BaBi2O6 in P-31m, #162 by PBEsol (remark: doubtful) → harmonic mean of the directional hole effective masses 3.991 m_0